Computed values

amorphous SiO2 with 4.1 OH per nm², reaction O-[C4H12NSi]* + Hf(NO3)4 → O-Hf(NO3)3* + [C4H12NSi]NO3 at a full inhibitor layer of bis(dimethylamino)dimethylsilane (bound by SiMe2(NMe2)2 + H* → SiC4H12N* + C2H7N; 2.1 per nm²), less one molecule per cell,, 1.45 nm² cell / r2SCAN+rVV10 (remark: one patch of a glass that a learned potential made; the reference layer relaxed to a lower form; the slab has a lower form) / Bader charge of the reacting Si atom at the transition state 3.04 e / Bader charge of the reacting Hf atom at the transition state 2.72 e
a-Si$_{3}$N$_{4}$ with 4.3 NH$_{2}$/nm² and 4.3 NH/nm², reaction [C2H3O2]* + WF6 → F* + [C2H3O2]WF5 at a full inhibitor layer of acetic acid (bound by AcOH + NH2* → C2H3O2* + NH3; 4.3 per nm²), less one molecule per cell,, slab cell with a surface area of 1.16 nm² / r2SCAN+rVV10 (remark: an unconfirmed saddle; one patch of a glass that a learned potential made; the slab has a lower form) / Bader charge of the reacting Si atom at the transition state 3.20 e / Bader charge of the reacting O atom at the transition state -1.24 e / Bader charge of the reacting W atom at the transition state 3.34 e / Bader charge of the reacting F atom at the transition state -0.82 e